[DFT (r2SCAN)] AcNiZn in Pnma: ΔEf = -0.27 eV per atom
[r2SCAN+rVV10] LiB6C in Amm2: volumetric mass density = 2.35 g/cc, decomposition energy ΔEd (compound minus competing phases) = -39 meV per atom, E_coh per atom = 6.17 eV per atom
[r2SCAN+D4] 1T-hafnium diselenide: bulk modulus K = 31 GPa
[hybrid DFT (HSE06)] rhombohedral LiInO2 (lithium indium oxide) in R-3m: net magnetization = 0.00 μ_B/atom
[r2SCAN+rVV10] hexagonal Ba3SbBO3 in P6_3/mmc: ΔEf = -2.57 eV per atom
[DFT (r2SCAN)] orthorhombic CdGeN2 (cadmium germanium nitride) in Pna2_1, (100) surface: E_surf = 1.48 J/m²
[DFT (r2SCAN)] ScCu4Cd in F-43m: ΔEf = -0.24 eV per atom
[DFT (r2SCAN)] Zr32N43 in C2/m, interstitial H: H binding energy (one added atom) = 2.55 eV, lattice volume expansion due to a single hydrogen interstitial = -0.5 Å³, difference in total cell magnetic moment (with minus without one interstitial H atom) = -1.73 μB
[r2SCAN+U] SrFe3(PO4)3 in Imma: maximum local magnetic moment = 4.03 μB, saturation magnetisation μ_0M_s = 0.00 T, FM stabilisation energy against the most favourable competing order = -22 meV per magnetic atom
[DFT (r2SCAN)] Cs2BaZn4Ga4Sb8O32 in P-4, face: (1 2 2) (remark: with most of the surface rearranged): mean specific surface energy of the Wulff polyhedron = 0.49 J/m², percentage area of the main crystallographic form in the equilibrium habit = 82 %, equilibrium morphology flatness = 1, elongation of the crystal's equilibrium form = 3.08, particle sphericity from the Wulff construction = 0.75, E_f of a 5 nm nanoparticle = -1.723 eV per atom
[r2SCAN+rVV10] cubic cesium yttrium fluoride (Cs3YF6) in Ia-3, (111) surface: IP = 7.04 eV
[r2SCAN+rVV10, against HSE06's band edges] monoclinic indium aluminum arsenide (In2AlAs3) in Cc, H_i: donor CTL below the CB minimum = 0.35 eV, acceptor transition level relative to the valence band maximum = 0.86 eV, min(ET − EV, EC − ET) for the deepest defect level = 0.35 eV, defect formation energy of interstitial hydrogen in the +1 charge state for EF at the top of the valence band = 1.15 eV
[r2SCAN+rVV10] MgGa2Te4 in I-4: cell volume per atom = 31.9 Å3/atom
[hybrid DFT (HSE06)] NaMgWN3 in Pca21: calculated electronic band gap = 3.61 eV
[G0W0 from r2SCAN (with r2SCAN's spin-orbit coupling added)] rhombohedral Zn2SiO4 (zinc silicate) in R-3: calculated minimum direct band gap (G0W0+SOC) = 5.99 eV, calculated energy difference between the lowest direct and fundamental quasiparticle gaps (G₀W₀ including spin–orbit coupling) = 0.00 eV
[r2SCAN0] zircon-type scandium arsenate, V_O^{0}, O-rich: ΔEf = 2.88 eV